{"formula": "Mg2Zn2Se3Te", "sg": "C2", "xc": "GGA-PBEsol", "⟨d⟩ from the Mg site to its 4 NNs [angstrom]": 2.622}
{"formula": "CsRbSeF6", "sg": "P3m1", "xc": "PET-MAD-S 1.6 (machine-learned potential)", "remark": "without LO-TO splitting", "highest optical phonon frequency at Γ [cm-1]": 522}
{"formula": "ZrTiPt", "sg": "P4/nmm", "xc": "HSE03", "calculated electronic band gap [eV]": 0.00}
{"formula": "Cs3RbTlBr5", "sg": "P1", "xc": "MACE-MPA-0 (machine-learned potential)", "v_t (polycrystal) [km s⁻¹]": 1.161, "Debye temperature from elastic wave velocities [K]": 107.1}